Computed values

Within PBEsol, a neutral Zn vacancy (site 4 of 6) in MgZn3O4 [P3m1] (48-atom cell) (remark: doubtful: the moment doesn't fit the electron count, so bands are partly filled on this k-mesh) is found to have a total spin magnetic moment of the cell of 1.604 Bohr magnetons and a largest atomic spin magnetic moment of 0.272 Bohr magnetons.
A Sn$_{Al}$ center in rhombohedral Al$_{3}$V$_{3}$N$_{8}$ [R3] (1 in 6) was studied in rSCAN (remark: doubtful), where its total spin magnetic moment of the cell equals 1 Bohr magnetons.
W substituting for Ta in NaAgTa2S6 [C2/m] (1 in 6) was studied in LAK, where its total spin magnetic moment of the cell equals 1 Bohr magnetons and its largest atomic spin magnetic moment equals 0.755 Bohr magnetons.
Within LDA, a P$_{Si}$ center (next to 3 Si and 1 Sn) in rhombohedral ordered Sn$_{0.25}$Si$_{0.75}$ [R3m] (under +3% of biaxial strain in the (0001) plane ({111} on the underlying cubic axes), 1 in 21) (remark: doubtful) is found to have a total spin magnetic moment of the cell of 0.000 Bohr magnetons and a largest atomic spin magnetic moment of 0.000 Bohr magnetons.
An In$_{Si}$ center (site 3 of 4) in monoclinic GeSi$_{2}$N$_{4}$ [Pm] (1 in 8) was studied in PBE (remark: doubtful: the moment doesn't fit the electron count, so bands are partly filled on this k-mesh), where its total spin magnetic moment of the cell equals 0.667 Bohr magnetons and its largest atomic spin magnetic moment equals 0.228 Bohr magnetons.
A P$_{Zn}^{0}$ center in cubic LiZnP [F-43m] (24-atom cell) was studied in r2SCAN (remark: doubtful), where its total spin magnetic moment of the cell equals 0.334 Bohr magnetons and its largest atomic spin magnetic moment equals 0.050 Bohr magnetons.
A Sn$_{As}$ center in monoclinic K$_{2}$GeAs$_{2}$ [C2/c] (1 in 12) was studied in LDA, where its total spin magnetic moment of the cell equals 1 Bohr magnetons and its largest atomic spin magnetic moment equals 0.163 Bohr magnetons.
Within SCAN, a Sn$_{P}$ center in cristobalite-like BPO$_{4}$ (1 in 5) is found to have a total spin magnetic moment of the cell of 1 Bohr magnetons and a largest atomic spin magnetic moment of 0.150 Bohr magnetons.
A Ta$_{i}^{0}$ center in orthorhombic Ta$_{2}$O$_{5}$ [Pbam] (28-atom cell) was studied in PBE, where its total spin magnetic moment of the cell equals 0.984 Bohr magnetons and its largest atomic spin magnetic moment equals 0.271 Bohr magnetons.
Within AM05, a v$_{Ba}^{0}$ center (site 1 of 2) in 6H-perovskite Ba$_{3}$CaRu$_{2}$O$_{9}$ (30-atom cell) (remark: doubtful: the moment doesn't fit the electron count, so bands are partly filled on this k-mesh) is found to have a total spin magnetic moment of the cell of 5.075 Bohr magnetons and a largest atomic spin magnetic moment of 0.995 Bohr magnetons.
A P$_{S}$ center (site 2 of 5) in rhombohedral ordered Mg$_{0.2}$Zn$_{0.8}$S [R3m] (6.67% P) was studied in PBEsol, where its total spin magnetic moment of the cell equals 1 Bohr magnetons and its largest atomic spin magnetic moment equals 0.272 Bohr magnetons.
Within LDA, a v$_{Ga}^{0}$ center (site 1 of 4) in monoclinic ordered Sc$_{0.125}$Ga$_{0.5}$Al$_{0.375}$N [Pm] (32-atom cell) (remark: doubtful: the cell, or its vacuum, may be too small for this result) is found to have a total spin magnetic moment of the cell of 1 Bohr magnetons and a largest atomic spin magnetic moment of 0.763 Bohr magnetons.
Within revPBE, a v$_{Ti}^{0}$ center (site 2 of 2) in orthorhombic HfTi$_{2}$GeO$_{8}$ [Cmm2] (24-atom cell) (remark: doubtful: the moment doesn't fit the electron count, so bands are partly filled on this k-mesh) is found to have a total spin magnetic moment of the cell of 3.651 Bohr magnetons and a largest atomic spin magnetic moment of 0.492 Bohr magnetons.
A Si$_{B}$ center (site 2 of 8) in monoclinic B$_{12}$GeC$_{2}$ [Cm] (1 in 24) was studied in rev-vdW-DF2 (remark: doubtful), where its total spin magnetic moment of the cell equals 0.210 Bohr magnetons and its largest atomic spin magnetic moment equals 0.040 Bohr magnetons.
Within r2SCAN, a v$_{In}^{0}$ center (site 2 of 5) in trigonal In$_{5}$AlN$_{6}$ [P3m1] (36-atom cell) is found to have a total spin magnetic moment of the cell of 2.999 Bohr magnetons.
A Sb$_{Sn}$ center in shandite-type Co$_{3}$InSnS$_{2}$ (1 in 4) was studied in PBE, where its total spin magnetic moment of the cell equals 1 Bohr magnetons and its largest atomic spin magnetic moment equals 0.109 Bohr magnetons.